Computed values

LuCuSi (space group P6$_{3}$/mmc), Ca$_{\mathrm{Lu}}$, 1 in 8 by SOGGA -> near-Fermi-level density of states (DOS, window half-width ≈ 0.4 eV) 0.373 states/eV per atom
Mg$_{2}$Zn$_{3}$SSe$_{4}$ (space group Imm2) by HSE06 hybrid DFT -> theoretical bandgap 2.80 eV
Cs$_{2}$AuBr$_{7}$ (space group I4/mmm), neutral Au$_{\mathrm{i}}$, 30-atom cell, from the pure elements by DFT (PBEsol) (remark: doubtful: the cell, or its vacuum, may be too small for this result) -> defect formation energy 1.23 eV
Zr$_{3}$TiWSi$_{3}$ (space group P$\bar{6}$c2), Sc$_{\mathrm{Zr}}$, 1 in 12 by r2SCAN meta-GGA -> substitutional energy -0.01 eV
Sb$_{3}$Te$_{2}$ (space group R$\bar{3}$m), (10$\bar{1}$1) slab, 10.9 Å film by HSE06 hybrid DFT -> vacuum work function 4.91 eV
Hf$_{2}$C (space group Fd$\bar{3}$m), (110) slab, 8.1 Å film by HSE06 hybrid DFT -> theoretical bandgap 0.00 eV
MoCo2Cu (space group I4/mmm) by r2SCAN+rVV10 -> volume 11.5 Å3/atom
Y$_{3}$PdAuAgIn$_{3}$ (space group P3) by HISS -> near-Fermi-level density of states (DOS, window half-width ≈ 0.4 eV) 0.352 states/eV per atom
La$_{3}$Ni$_{4}$Si$_{2}$ (space group C2/m), (110) slab, 14.9 Å film by HSE06 hybrid DFT (remark: doubtful: it includes the strain energy of another functional's geometry) -> surface formation energy 1.28 J/m^2
Ca$_{6}$AuSb$_{2}$ (space group P$\bar{6}$2m) by r2SCAN+SOC (remark: doubtful: it includes the strain energy of another functional's geometry) -> formation enthalpy -0.91 eV/atom
YIn$_{7}$ (space group Fm$\bar{3}$m), neutral O$_{\mathrm{i}}$, 32-atom cell, Y-rich by r2SCAN meta-GGA -> defect formation energy -2.78 eV
CaIn$_{3}$ (space group P6$_{3}$/mmc), neutral V$_{\mathrm{Ca}}$, 24-atom cell by DFT-LDA -> near-Fermi-level density of states (DOS, window half-width ≈ 0.4 eV) 0.551 states/eV per atom
AgInGa$_{5}$ (space group P4/mmm), Pd$_{\mathrm{Ag}}$, 1 in 8 by DFT (PBEsol) -> near-Fermi-level density of states (DOS, window half-width ≈ 0.4 eV) 0.366 states/eV per atom
Fe3Al (space group P63/mmc), (10-10) surface, 8.8 Å film by DFT-LDA -> net magnetization 1.77 μB per atom
NbMo$_{4}$ (space group I4/m) by DFT (PBEsol) -> volume 15.7 Å3/atom
Mg$_{3}$Sc$_{4}$Rh (space group P4/mmm) by DFT (PBEsol) -> single-crystal elastic constant C33 52.73 GPa, single-crystal elastic constant C44 52.78 GPa, largest local magnetic moment (spin contribution) 0.058 Bohr magnetons, ν$_{VRH}$ 0.329, longitudinal acoustic velocity (polycrystalline average) 4.967 km/s, S-wave velocity of the polycrystalline material 2.510 km/s
PtIn2 (space group Fm-3m), Cd substituting for Pt, 1 in 8 by r2SCAN meta-GGA -> near-Fermi-level density of states (DOS, window half-width ≈ 0.4 eV) 0.387 states/eV per atom
Ni$_{5}$Sn (space group Cmmm), (100) slab, 7.3 Å film by DFT (PBEsol) -> net magnetization 0.15 μB per atom
CdI2-type vanadium ditelluride, Ta$_{\mathrm{V}}$, 1 in 9 by HISS -> largest local magnetic moment (spin contribution) 2.024 Bohr magnetons
Ti4SiC2S (space group P-6m2), neutral Si vacancy, 32-atom cell, from the pure elements by r2SCAN-L (remark: doubtful: it includes the strain energy of another functional's geometry) -> defect formation energy 1.75 eV
Sr$_{4}$SiGeF$_{16}$ (space group C2/m) by PET-MAD-S 1.6 (machine-learned potential) -> volume 14.5 Å3/atom
FeCo$_{6}$Al$_{5}$ (space group C2/m) by PBEsol+DMFT -> maximum dynamically screened moment of a d shell in the paramagnetic state 2.544 Bohr magnetons, maximum instantaneous local moment of a d shell 2.755 Bohr magnetons
SrZnBiH (space group P3m1), (11$\bar{2}$0) slab, 11.2 Å film by r2SCAN+D4 -> surface formation energy 0.66 J/m^2
α-bismuth ferrite, Se$_{\mathrm{Fe}}$, 1 in 8 by N12 (remark: doubtful: the moment doesn't fit the electron count, so bands are partly filled on this k-mesh) -> total magnetic moment per cell 4.585 Bohr magnetons, largest local magnetic moment (spin contribution) 3.562 Bohr magnetons
BaSrGe3 (space group C2/c), Bi substituting for Ge (site 2 of 3), 1 in 18 by HSE06 hybrid DFT -> near-Fermi-level density of states (DOS, window half-width ≈ 0.4 eV) 0.328 states/eV per atom
wurtzite MgSe (space group P63mc), Ir substituting for Mg, 1 in 36 by DFT (PBEsol) -> total magnetic moment per cell 3 Bohr magnetons, largest local magnetic moment (spin contribution) 1.493 Bohr magnetons
ordered Y$_{2}$Se$_{2.5}$Te$_{0.5}$ (space group C2/m), neutral F$_{\mathrm{i}}$, 30-atom cell, from the pure elements by r2SCAN+rVV10 -> defect formation energy -2.53 eV
In$_{3}$Al$_{2}$P$_{3}$Sb$_{2}$ (space group R3m), (11$\bar{2}$0) slab, 4.2 Å film by HSEsol -> IP 5.77 eV
NiBiTe (space group P3m1) by MVS -> near-Fermi-level density of states (DOS, window half-width ≈ 0.4 eV) 0.427 states/eV per atom
Sn$_{4}$Si$_{4}$C$_{3}$Ge$_{5}$ (space group P1) by HSE03 -> near-Fermi-level density of states (DOS, window half-width ≈ 0.4 eV) 0.069 states/eV per atom
ordered GaP$_{0.375}$As$_{0.625}$ (space group R3m), neutral V$_{\mathrm{As}}$ (site 3 of 5), 48-atom cell by HISS (remark: doubtful) -> total magnetic moment per cell 0.500 Bohr magnetons, largest local magnetic moment (spin contribution) 0.054 Bohr magnetons
ScPt$_{2}$Zn$_{2}$Ga$_{2}$ (space group R$\bar{3}$m) by DFT (PBEsol) -> near-Fermi-level density of states (DOS, window half-width ≈ 0.2 eV) 0.451 states/eV per atom, Voigt–Reuss–Hill shear modulus 30.76 GPa, Hill-averaged Young's modulus 85.76 GPa, single-crystal elastic constant C11 201.8 GPa, single-crystal elastic constant C12 130.0 GPa, single-crystal elastic constant C13 82.87 GPa